Simulation summary

Calculations on Zn3Rh5 in #65 with r2SCAN yield a width of hyperbolic range of 0.00 eV and a mean interband ε2 from 800 to 2500 nm of 67. Calculations on Mg4InGa5 in P4/mmm with r2SCAN yield a width of hyperbolic range of 0.00 eV and a mean interband ε2 from 800 to 2500 nm of 50. Calculations on Zn4IrRh5 in #123 with r2SCAN yield a width of hyperbolic range of 0.00 eV and a mean interband ε2 from 800 to 2500 nm of 61. With r2SCAN, we obtain for Sn3CuPd4Ba2 in #115 a width of hyperbolic range of 0.00 eV and a mean interband ε2 from 800 to 2500 nm of 32. With r2SCAN, we obtain for CuRh3Ca2Sb4 in #115 a width of hyperbolic range of 0.00 eV and a mean interband ε2 from 800 to 2500 nm of 28. Calculations on ZrLaAsO in #129 with r2SCAN yield a width of hyperbolic range of 1.00 eV and a mean interband ε2 from 800 to 2500 nm of 3.0. With r2SCAN, we obtain for Rh2Ni2La3Ge4 in #71 a width of hyperbolic range of 0.00 eV and a mean interband ε2 from 800 to 2500 nm of 36. Calculations on Ni2SbTe in #164 with r2SCAN+rVV10 yield a width of hyperbolic range of 0.00 eV and a mean interband ε2 from 800 to 2500 nm of 41.